Calculated properties

1. TiV2O6 [Cm]: r2SCAN+U mean Ti Bader volume 7.3 Å^3, mean V Bader volume 7.0 Å^3, mean O Bader volume 12.8 Å^3
2. KSrCoBr5 [C2/c]: r2SCAN+U+rVV10 effective mass of electrons at an angle of 9° to the crystallographic c axis 30 mₑ, electron effective mass m* along a direction tilted 9° from the reciprocal axis a* 43 mₑ
3. Ta2W4Mo [R-3m]: r2SCAN meta-GGA average interband ε₂ between 800 and 2500 nm 39
4. La2PdAu3Al4 [P-4m2]: r2SCAN meta-GGA dip position in the reflection spectrum 560 nm, reflectivity at the bottom of the spectral dip 49 %